First-principles data

| compound | case | theory | remark | length of the B–F bond [Å] | r(B_ads–Si_surf) [Å] | height above the topmost non-hydrogen atom of the adsorbate-free surface [Å] |
|---|---|---|---|---|---|---|
| bare NiSi(010), in the setting Pnma, whose b is the shortest axis | B atom (in BF2; bonded to 2 F, and to Si of the surface) of reacted BF3 (split into BF2 (on Si) and F (on Si)), coverage 0.89 per nm² | r2SCAN+rVV10 | the thin slab distorts; the surface is metastable, as it has a lower form; other products may be lower | 1.32 | 2.03 | 1.9 |